- Bi2SbGaTe6 (Cm): rev-vdW-DF2 cell parameter a 20.49 angstrom, b lattice parameter 4.287 angstrom, c lattice constant 7.489 angstrom, density ρ 7.014 g/cc, mean nearest-neighbour (NN) spacing 2.961 angstrom, conventional-cell β 98.37 °
- cuprostibite (Cu2Sb), Ga replacing Sb, 1 out of 8: DFT-r2SCAN cell parameter a 3.954 angstrom, c lattice constant 6.063 angstrom, average of the 9 shortest interatomic distances from the doping site 2.656 angstrom, volume change per atom -2.175 %